DFT results

crystal & symmetry & system & method & remark & result \\
\hline
L21 AlFe2Mn & - & Pb_Al, 1 in 8 & HSEsol & not the ground state & density of states within about 0.4 eV of the Fermi level 0.403 states/eV per atom; spin polarisation near the Fermi level -34.07 %; net spin moment of the cell 64.73 μB; largest spin moment on one atom 3.139 μB \\
CoNi2Si4V2 & P3m1 & - & LDA & - & density of states within about 0.4 eV of the Fermi level 0.697 states/eV per atom; spin polarisation near the Fermi level 14.22 %; largest spin moment on one atom 0.642 μB \\
B2 rhodium aluminide & Pm-3m & Pb_Rh, 1 in 16 & PBEsol & - & density of states within about 0.4 eV of the Fermi level 0.407 states/eV per atom \\
Ag5Cu4 & R3 & Li_Ag (site 1 of 3), 1 in 20 & r2SCAN+SOC & - & density of states within about 0.4 eV of the Fermi level 0.274 states/eV per atom \\
AgAl & Pm-3m & - & HSE03 & doubtful & density of states within about 0.4 eV of the Fermi level 0.408 states/eV per atom \\
Hf3NbS8 & P-3m1 & As_S (site 3 of 4), 1 in 24 & HSE06+D3(BJ) & - & density of states within about 0.4 eV of the Fermi level 0.276 states/eV per atom \\
AlC3Ta4 MAX phase & - & Ti_Ta (6-fold site), 12.5% Ti & HSE06 & - & density of states within about 0.4 eV of the Fermi level 0.203 states/eV per atom \\
AuIr2Ta2 & P4/mbm & Ti_Ta, 25% Ti & WC & - & density of states within about 0.4 eV of the Fermi level 0.610 states/eV per atom \\
O4TlW & Cmmm & - & WC & - & density of states within about 0.4 eV of the Fermi level 0.298 states/eV per atom \\
Mo2Se5Ta2Te3 & P3m1 & Bi_Te (site 1 of 3), 1 in 9 & r2SCAN+rVV10 & - & density of states within about 0.4 eV of the Fermi level 0.353 states/eV per atom; spin polarisation near the Fermi level 1.60 %; net spin moment of the cell 3.025 μB; largest spin moment on one atom 0.422 μB \\
PdNb2S6 & C2/m & Cl substituting for S (site 1 of 3), 5.56% Cl & r2SCAN+D3(BJ) & - & density of states within about 0.4 eV of the Fermi level 0.174 states/eV per atom \\
Ga2Mg3PdY3 & P31m & - & LDA & - & density of states within about 0.4 eV of the Fermi level 0.753 states/eV per atom \\